Within HSE06, the (100) face of Fr2TaOCl5 in I4mm (thickness t = 14.2 Å) is found to have a calculated minimum direct band gap of 4.106 eV.
ordered Cd0.75Hg0.25O in Pmn21 was studied in HISS, where its calculated minimum direct band gap equals 1.315 eV.
ordered Hf0.75Zr0.25S2 in R-3m was studied in HSE06+D3, where its calculated minimum direct band gap equals 1.803 eV.
The (001) face of PdAsS in P213 (thickness t = 11.8 Å) was studied in HSE06, where its calculated minimum direct band gap equals 0.461 eV.
Within HSE06, the (100) surface of Mg2Zn3S5 in Imm2 (5.8 Å film) is found to have a calculated minimum direct band gap of 3.843 eV.
Within HSE06, HgPb2Br4 in C2/m is found to have a calculated minimum direct band gap of 2.079 eV.
The (11-20) face of KTlI2 in R-3m (thickness t = 7.4 Å) was studied in HSEsol, where its calculated minimum direct band gap equals 3.222 eV.
The (001) surface of GaTaO4 in C2/m (6.4 Å film) was studied in PBEsol, where its calculated minimum direct band gap equals 4.041 eV.
BeCd3Te4 in I-42m was studied in WC, where its calculated minimum direct band gap equals 1.048 eV.
Within r2SCAN, the (100) face of LuCuO3 in Pnma (thickness t = 9.1 Å) is found to have a calculated minimum direct band gap of 0.451 eV.
The (010) face of BaCF in C2/m (thickness t = 8.7 Å) was studied in HSE06, where its calculated minimum direct band gap equals 4.172 eV.
Within PBEsol, BeZn3Te4 in I-42m is found to have a calculated minimum direct band gap of 1.773 eV.